[r²SCAN+rVV10] adsorbate-free cubic-phase TaN(100) with structural distortion, Cl atom (bonded to W) of intact adsorbed WCl5, adsorbed at a surface density of 0.65 × 10¹⁴ per cm² (remark: the thin slab distorts; the surface is metastable, as it has a lower form): chlorine–tungsten bond length = 2.40 angstrom, height above the topmost non-hydrogen atom of the adsorbate-free surface = 3.9 angstrom